{"formula": "In₃Zr₂Li", "sg": "P4/mmm, tetragonal", "xc": "PBE", "formation energy [eV per atom]": -0.32}